Computed values

Crystal, Method, Remark, Hole barrier [eV]
"film of largely disordered Pt3Sr on ZrO2, with 7 O/nm² at the interface", r²SCAN with HSE06 band edges, a learned potential made the glass; doubtful, 2.573
film of Sc3Mo on SiO2, r²SCAN with HSE06 band edges, a learned potential made the glass; doubtful, 5.975
Ta0.8Hf0.2O2.4 on top of 4H-SiC, r²SCAN with hybrid band edges, a learned potential made the glass, 2.167
film of TaTl on HfO2, r²SCAN with HSE06 band edges, a learned potential made the glass; doubtful, 3.892